bare ruthenium(0001), reaction Ta(NtBu)(NMe2)3 → C10H26N4Ta* + H* (by C-H scission; Ta(NtBu)(NMe2)3 = (tert-butylimido)tris(dimethylamido)tantalum), lateral cell area: 1.01 nm² by r2SCAN+rVV10 (remark: crowded by its periodic images) -> qB(reacting Ru, TS) from Bader charge analysis 0.03 e, qB(reacting C, TS) from Bader charge analysis 0.22 e, qB(reacting H, TS) from Bader charge analysis -0.03 e